Calculations on RaGe7N10 [Pc] with r2SCAN, of the electrons alone, at long wavelengths yield a RI of 2.180 and a birefringence magnitude of 0.039.
Measurements on InP (cubic, F-43m) find a thermal conductivity of 70 W/(m K). With r2SCAN+rVV10, we obtain for WZ InP (temperature: 300, grain: 2) a lattice contribution to the thermal conductivity at room temperature, maximized over direction (Boltzmann equation, r2SCAN functional) of 59.84 W/(m K), an average lattice thermal conductivity κ<sub>L</sub> at room temperature without isotope scattering (Boltzmann transport equation, r2SCAN) of 58.62 W/(m K), a r2SCAN BTE 4ph share of heat-carrying phonon scattering at room temperature of 32.4 %, a phonon MFP at 50% of cumulative κ<sub>L</sub> at room temperature from the Boltzmann transport equation with r2SCAN of 554.1 nm, a lattice thermal conductivity along the a axis at room temperature from the Boltzmann transport equation with r2SCAN of 57.46 W/(m K) and a lattice thermal conductivity along the b axis at room temperature (BTE, r2SCAN) of 57.46 W/(m K).
Calculations on the (100) ZrCu<sub>4</sub>Ag surface [F-43m] with PBEsol yield a surface energy of 1.87 J/m^2.
With HSE06, we obtain for Hf<sub>3</sub>SnO<sub>8</sub> [P1] a magnetization M of 0.00 μ_B/atom.
With r²SCAN, we obtain for Zr<sub>2</sub>CBi [P6<sub>3</sub>/mmc] a heat of formation of -0.76 eV per atom.
Calculations on AgCdInPo<sub>3</sub> [Cm] (temperature: 300) with Boltzmann equation in PET-MAD, on a structure that the potential relaxed and DFT didn't yield an average phonon broadening relative to mode frequency at room temperature from the BTE with a machine-learning force field of 3.01 %, a ratio of coherences' conductivity κ<sub>C</sub> to total lattice thermal conductivity at room temperature (Boltzmann equation, machine-learned force field) of 2.67 %, a fractional four-phonon scattering rate Γ<sub>4</sub>/Γ<sub>tot</sub> of heat-carrying phonons at room temperature from the Boltzmann transport equation (BTE) using an ML interatomic potential of 33.5 % and a cutoff MFP giving half of the total lattice thermal conductivity at room temperature by the BTE with a machine-learned force field of 52.4 nm.
With r2SCAN+rVV10, we obtain for Hg3AsF6 [P-31m] a heat of formation of -1.73 eV per atom.
With r²SCAN, we obtain for Ag<sub>2</sub>SnTe<sub>2</sub>Se [Cmc2<sub>1</sub>] a heat of formation of -0.19 eV per atom.
Calculations on Ca3MgH2 [Cmcm] with r²SCAN yield a crystallographic density D<sub>x</sub> of 1.68 g/cc, an E<sub>hull</sub> (compound itself excluded from the hull) of 76 meV atom⁻¹, an E<sub>coh</sub> per atom of 2.40 eV per atom and an electronic density of states at the Fermi level N(E<sub>F</sub>) of 0.33 per eV per atom.
With r2SCANh, we obtain for MgCdSe<sub>2</sub> [P-4m2] a heat of formation of -1.16 eV per atom.
With Boltzmann equation in PET-MAD, on a structure that the potential relaxed and DFT didn't, we obtain for CdSnF<sub>6</sub> [R-3] (temperature: 300) a ratio of coherences' conductivity κ<sub>C</sub> to total lattice thermal conductivity at room temperature (Boltzmann equation, machine-learned force field) of 12.67 %, a fractional four-phonon scattering rate Γ<sub>4</sub>/Γ<sub>tot</sub> of heat-carrying phonons at room temperature from the Boltzmann transport equation (BTE) using an ML interatomic potential of 20.9 %, a cutoff MFP giving half of the total lattice thermal conductivity at room temperature by the BTE with a machine-learned force field of 11.1 nm, an a-axis lattice thermal conductivity at room temperature (BTE, machine-learned potential) of 2.12 W/(m K), a lattice thermal conductivity along the b axis at room temperature from the Boltzmann transport equation with a machine-learning potential of 2.12 W/(m K) and a c-axis lattice thermal conductivity at room temperature from the Boltzmann transport equation with a machine-learned potential of 2.98 W/(m K).
Calculations on Ag<sub>2</sub>MnSiSe<sub>4</sub> [Pc] with r²SCAN yield a B<sub>0</sub> of 52 GPa.